r²SCAN+rVV10 predicts that Hf2Te3S (space group C2/m, monoclinic) has a rigidity modulus of 14.1 GPa, an E of 35.2 GPa, a ν of 0.25, a volumetric mass density of 7.03 g/cm^3, a K of 17.8 GPa and an AU of 7.1.